DFT results

formula & system & functional & remark & excess-N formation energy E$_{f}$ relative to the stoichiometric interface (μ$_{N}$ from N$_{2}$ at 0 K, uncorrected) [eV per N added] \\
\hline
wurtzite-type AlN(0001) capacitor with Ti-terminated TiN(111) electrodes at zero bias & 8 cation planes thick, rock-salt TiN strained to fit the film, abrupt single-domain model, with 1 N added for each outermost cation at its top interface, polarized away from the top interface & LDA on r²SCAN+rVV10 geometries & not checked against measurements; an electrode reconstructed; includes any change in the interface's reconstruction & -0.45 \\
Pt(111)/wz-AlN(0001)/Pt(111) heterostructure under short-circuit conditions & 8 cation planes thick, fcc Pt strained to fit the film, abrupt single-domain model, with 2/3 N added for each outermost cation at its top interface, polarized away from the top interface & LDA on r²SCAN+rVV10 geometries & not checked against measurements; an electrode reconstructed; an electrode reconstructed in the reference capacitor; includes any change in the interface's reconstruction & 1.57 \\